First-principles data

| compound | case | functional | remark | log10 of the gas pressure in bar at 25 °C | log10 of the gas pressure in bar at 100 °C | log10 of the gas pressure in bar at 400 °C |
|---|---|---|---|---|---|---|
| one additional Br atom incorporated in an amorphous Ti37Al27C36 matrix | average over simulation cells, lowest-energy site half occupied, in equilibrium with Br2 treated as an ideal gas | PBEsol on rescaled r2SCAN geometries | not checked against measurements; a most stable site has a host atom moved to another place, and a lower one may have been missed; a site's energy may be too low, if the glass itself settled; the glass itself settled at a site, which makes this unsure; a learned potential made the glass | 0.4 | 2.2 | 5.2 |
| one additional Cl atom incorporated in an amorphous W2C matrix | average over simulation cells, lowest-energy site half occupied, in equilibrium with Cl2 treated as an ideal gas | r2SCAN | not checked against measurements; a most stable site has a host atom moved to another place, and a lower one may have been missed; a site's energy may be too low, if the glass itself settled; a learned potential made the glass | 62.8 | 52.2 | 33.1 |
| one additional He atom incorporated in an amorphous Ti42Si8N50 matrix | mean over cells, most stable site half filled in equilibrium with ideal He gas | PBEsol on rescaled r2SCAN geometries | not checked against measurements; a cell of the glass isn't fully settled; a most stable site has a host atom moved to another place, and a lower one may have been missed; a learned potential made the glass | 12.2 | 10.9 | 8.4 |
| one additional O atom incorporated in an amorphous TiN matrix | mean of cells, lowest-energy site at occupancy 0.5, equilibrated with ideal spin-triplet O2 gas | RPBE on rescaled r2SCAN geometries | not checked against measurements; the glass itself settled at a site, which makes this unsure; a most stable site has a host atom moved to another place, and a lower one may have been missed; a learned potential made the glass | -138.6 | -108.9 | -56.3 |